DFT results

monoclinic ZrO2 (space group P21/c), La on Zr's site next to interstitial H
functional: HSE06 hybrid DFT
remark: the host may rearrange around La_Zr–H_i(+2); the host may rearrange around La_Zr(+2)
binding energy (positive if they attract) (Fermi level at the host's own trapped hole's level): 0.02 eV

β-Zr2N2S, (10-12) face, top layer Zr, then N
functional: r2SCAN meta-GGA
empty surface states below conduction bottom: 0.94 eV
tensile surface stress averaged over directions: 0.8 N/m

Be2GeSiP4 (space group I-4), neutral Si vacancy (V_Si), Si-rich regime
functional: r2SCAN meta-GGA
remark: ends as P on Si's site beside a vacancy of P
formation energy: 2.93 eV

Al17O21N3 (space group P1), S incorporated on the N sublattice (S_N), 1a position with (x, y, z) = (0.48, 0.24, 0.51)
functional: r2SCAN with HSE06 band edges
remark: further charges may be stable
unpaired electrons (charge +1): 0.00
unpaired electrons (charge 0): 1

CaV2O4 (space group P21/m)
functional: r2SCAN+U
energy above hull: 23 meV/atom
density: 4.08 g/cm³

AgScS2 (space group P-3m1), N incorporated on the S sublattice (N_S), at the allowed chemical potentials that minimize its formation energy
functional: r2SCAN with HSE06 band edges
formation energy with Fermi level in mid gap: 2.39 eV

La2NiAl4Ge2 (space group I4/mmm), (0 0 1) face, top layer La, then Ge
functional: r2SCAN meta-GGA
outer atoms move out from slab middle (La): -0.18 Å

Mg2TaN3 (space group C2/m), Al on Mg's site, site 2d at 0 0.5 0.5, in the growth that favours it most
functional: r2SCAN with HSE06 band edges
formation energy with Fermi level in mid gap: 0.03 eV

BaZnPF (space group P4/nmm), Li incorporated on the Zn sublattice (Li_Zn)
functional: HSE06 hybrid DFT
transition level above valence band (0/-1): 0.05 eV
transition level below conduction band (0/-1): 1.18 eV

Y4Al2O9 (space group P21/c), H in an interstitial position (H_i), at the allowed chemical potentials that minimize its formation energy
functional: r2SCAN with HSE06 band edges
remark: further charges may be stable
formation energy with Fermi level at valence band top (charge +1): -2.46 eV
formation energy with Fermi level at valence band top (charge -1): 5.25 eV

CrB-type YSi (space group Cmcm), (1 1 0) face, top layer Y, then Si
functional: r2SCAN meta-GGA
outer atoms move out from slab middle (Y): -0.18 Å

MnGaGe (space group P4/nmm), dilute limit of Ti doping
functional: r2SCAN meta-GGA
remark: it replaces Mn; with a chemical potential of -0.4 eV for the replaced atom
heat of solution from its element: -1.27 eV

thortveitite-type Sc2Ge2O7 (space group C2/m), (010) surface, ending in Sc over 2 O
functional: r2SCAN meta-GGA
calculated gap at face: 4.42 eV

BaPt2S3 (space group P41212), Ba vacancy, in the growth that favours it most
functional: r2SCAN with HSE06 band edges
remark: further charges may be stable
formation energy with Fermi level at valence band top (charge -2): 2.69 eV

TaMoO4 (space group Cmmm)
functional: r2SCAN+U
net magnetic moment: 0.00 μB/atom

Sc2RuAl3 (space group P63/mmc), (0001) face, top layer Sc, then Ru and, on the other side, top layer 3 Al, then Sc
functional: r2SCAN meta-GGA
mean surface energy: 2.05 J/m²
mean tensile surface stress averaged over directions: 2.1 N/m

Mg5NiO6 (space group C2/m), (1 3 1) face, top layer Mg5NiO6, then Mg5NiO6
functional: r2SCAN+U
outer atoms move out from slab middle (O): 0.02 Å
outer atoms move out from slab middle (Mg): -0.02 Å
outer atoms move out from slab middle (Ni): -0.05 Å

NdBi2O4I (space group P4/mmm), H in an interstitial position (H_i)
functional: HSE06 hybrid DFT
remark: 4f levels left out
transition level above valence band (+1/0): 2.04 eV
transition level below conduction band (+1/0): 0.00 eV

SnO2, interstitial Ca diffusion, rutile, 2+ charge state
functional: RPA+ on r2SCAN's orbitals
remark: this method missed its lab check
migration barrier (along [0 0 1]): 0.26 eV

Li2Pt(IO3)6 (space group P3), Zn incorporated on the Li sublattice (Zn_Li), 1a position with (x, y, z) = (0, 0, 0)
functional: r2SCAN with HSE06 band edges
emission width at 300 K (hole capture at charge 0): 0.64 eV

thenardite-type Cd2SiO4, (0 1 0) face, top layer 2 O, then Cd
functional: r2SCAN meta-GGA
outer atoms move out from slab middle (O): -0.03 Å

spinel CdSc2Se4, N incorporated on the Se sublattice (N_Se)
functional: r2SCAN+rVV10 with HSE06 band edges
transition level above valence band (0/-1): 0.04 eV
transition level below conduction band (0/-1): 1.31 eV

MgCd4S5 (space group R3m), N incorporated on the S sublattice (N_S), 3a position with (x, y, z) = (0, 0, 0.35)
functional: r2SCAN+rVV10 with HSE06 band edges
remark: further charges may be stable
zero phonon line (electron capture at charge 0): 1.82 eV
relaxation energy (electron capture at charge 0): 0.57 eV
mean phonon energy (electron capture at charge 0): 36 meV
lower bound on the Huang Rhys factor (electron capture at charge 0): 16.0
classical barrier to nonradiative capture (electron capture at charge 0): 0.68 eV
emission peak if radiative (electron capture at charge 0): 1.25 eV

Y3.75Sc1.25Ge3 (space group P63/mcm), randomly substituted solid solution
functional: r2SCAN meta-GGA
mixing energy: 24.9 meV/atom
interaction parameter: 0.213 eV per shared site
density: 5.26 g/cm³
volume above Vegard's law: 0.5 %